First-principles data

bare Ru(0001) as against amorphous SiO2 with 4.1 × 10¹⁴ OH/cm², initial uptake of (ethylcyclopentadienyl)(pyrrolyl)ruthenium after the inhibitor acetic acid (100 Pa; a layer with a one-molecule gap in each cell wherever it stays), precursor pressure at the surface 10 Pa
functional: transition-state theory on r2SCAN+rVV10 (no better than guessing on published processes)
remark: this method missed its lab check on sticking probabilities; first steps on ideal surfaces, not a film's selectivity; one patch of a glass that a learned potential made; the slab has a lower form; this approach missed its lab check on selectivity; uptake on Ru(0001) is rough; uptake on SiO2 may be too low
log10 of the uptake rate ratio of Ru(0001) to SiO2 at 150 °C: -5.4
log10 of the uptake rate ratio of Ru(0001) to SiO2 at 250 °C: -4.2